Computed values

1. Bi2CoZr6 (space group P-62m, No. 189): r2SCAN ΔH_f -0.40 eV atom⁻¹
2. ClIK2 (space group R-3m, No. 166): r2SCAN+rVV10 nearest-neighbour K–Cl distance 3.18 Å, nearest-neighbour K–I distance 3.45 Å